formula, space group, system, method, remark, result
AlN, -, "complex of calcium incorporated on the aluminum sublattice and calcium incorporated on the aluminum sublattice, charge +1, spin 3/2, about C1 symmetry, nucleus: Ca with 5 N at 2.17 to 2.89 Å, part of the defect, 2.22 Å from the atom with the most spin", HSE06 hybrid DFT, the ground state is unsure, quadrupole coupling constant e²qQ/h of ⁴³Ca -3.18 MHz; EFG asymmetry parameter η 0.84; net spin within the atom's Voronoi cell 0.084 electrons; local s-channel spin population (PAW-sphere projection) 0.011 electrons; p-orbital spin population in the atom's PAW sphere 0.020 electrons; d-orbital spin population in the atom's PAW sphere 0.059 electrons
beta-Ga2O3, C2/m, "complex of calcium incorporated on the gallium sublattice and indium incorporated on the gallium sublattice, charge +1, spin 1, on the Ga site with 6 O at a mean 2.00 Å and the Ga site with 6 O at a mean 2.00 Å, about C1 symmetry, nucleus: Ca with 6 O at 2.13 to 2.32 Å, part of the defect, 2.32 Å from the atom with the most spin", r2SCAN on HSE06 geometries, -, quadrupole coupling constant e²qQ/h of ⁴³Ca 4.12 MHz; net spin within the atom's Voronoi cell -0.006 electrons